Within DFT-r2SCAN, Ti3PtZn2 in P4mm, no. 99 is found to have a Ti 3d contribution to N(EF) in states per eV per Ti atom of 0.88, a Pt 5d contribution to N(EF) in states per eV per Pt atom of 0.15 and a Zn 3d contribution to N(EF) in states per eV per Zn atom of 0.013.
K2Na3Pb in R-3m, no. 166 was studied in DFT-r2SCAN, where its Pb 6s contribution to N(EF) in states per eV per Pb atom equals 0.13 and its Pb 6p contribution to N(EF) in states per eV per Pb atom equals 0.70.
Within DFT-r2SCAN, Rh6In5Al in Cmmm, no. 65 is found to have a Rh 4d contribution to N(EF) in states per eV per Rh atom of 0.76, an In 5s contribution to N(EF) in states per eV per In atom of 0.018, an In 5p contribution to N(EF) in states per eV per In atom of 0.25 and an Al 3p contribution to N(EF) in states per eV per Al atom of 0.22.
BaSn2 in P-3m1, no. 164 was studied in DFT-r2SCAN, where its Ba 5d contribution to N(EF) in states per eV per Ba atom equals 0.043, its Sn 5s contribution to N(EF) in states per eV per Sn atom equals 0.007 and its Sn 5p contribution to N(EF) in states per eV per Sn atom equals 0.021.
Mn3CrSe8 in R-3m, no. 166 was studied in r2SCAN+rVV10, where its Mn 3d contribution to N(EF) in states per eV per Mn atom equals 0.064, its Cr 3d contribution to N(EF) in states per eV per Cr atom equals 0.27 and its Se 4p contribution to N(EF) in states per eV per Se atom equals 0.34.
Within DFT-r2SCAN, Mg6IrZn12 in R-3, no. 148 is found to have an Ir 5d contribution to N(EF) in states per eV per Ir atom of 0.29 and a Zn 3d contribution to N(EF) in states per eV per Zn atom of 0.006.
Within DFT-r2SCAN, ZrTi2Co in Pnma, no. 62 is found to have a Zr 4d contribution to N(EF) in states per eV per Zr atom of 1.00, a Ti 3d contribution to N(EF) in states per eV per Ti atom of 0.91 and a Co 3d contribution to N(EF) in states per eV per Co atom of 0.47.
Within DFT-r2SCAN, HfNbMn in Imma, no. 74 is found to have a Hf 5d contribution to N(EF) in states per eV per Hf atom of 0.54, a Nb 4d contribution to N(EF) in states per eV per Nb atom of 0.53 and a Mn 3d contribution to N(EF) in states per eV per Mn atom of 0.54.
NiRhPd in I4mm, no. 107 was studied in DFT-r2SCAN, where its Ni 3d contribution to N(EF) in states per eV per Ni atom equals 1.15, its Rh 4d contribution to N(EF) in states per eV per Rh atom equals 0.87 and its Pd 4d contribution to N(EF) in states per eV per Pd atom equals 0.45.
Within DFT-r2SCAN, GaZr6N4 in Cmcm, no. 63 is found to have a Ga 4s contribution to N(EF) in states per eV per Ga atom of 0.006, a Ga 4p contribution to N(EF) in states per eV per Ga atom of 0.16, a Zr 4d contribution to N(EF) in states per eV per Zr atom of 0.65 and a N 2p contribution to N(EF) in states per eV per N atom of 0.12.
Within DFT-r2SCAN, AgCrIrO6 in P-31c, no. 163 is found to have an Ag 4d contribution to N(EF) in states per eV per Ag atom of 0.52, a Cr 3d contribution to N(EF) in states per eV per Cr atom of 0.98, an Ir 5d contribution to N(EF) in states per eV per Ir atom of 0.63 and an O 2p contribution to N(EF) in states per eV per O atom of 0.31.
Ca2Mg3Pd in R-3m, no. 166 was studied in DFT-r2SCAN, where its Ca 3d contribution to N(EF) in states per eV per Ca atom equals 0.64 and its Pd 4d contribution to N(EF) in states per eV per Pd atom equals 0.14.